Calculated properties

formula, symmetry, case, functional, result
HfZrO4, Pc, "Sc on Hf's site next to interstitial H, polar orthorhombic phase, Hf and Zr in alternate (001) planes, charge 0, atom: Sc with 7 O at 2.10 to 2.27 Å and 1 H at 2.37 Å, part of the defect", DFT (r2SCAN), Bader charge of Sc (ground state) 2.11 e
Ir, No. 225, "(111) cleavage through a layer of substitutional Sc on Ir sites, Sc coverage 3.91 atoms nm⁻² or 1 per 4 primitive 1×1 cells of the plane, no net cell charge, cut through a 2.22 Å interlayer gap, Sc embedded in the bulk before separation", DFT (r2SCAN), Bader charge of Sc 1.60 e; shortest Sc-Ir distance 2.718 Å; expansion normal to the sheet 0.09 Å
Re, No. 194, scandium at a substitutional site (ScRe), DFT (r2SCAN), Bader charge of Sc 1.49 e; magnetic moment of Sc 0 μB; relaxation volume 4.8 Å³; shortest Sc-Re distance 2.80 Å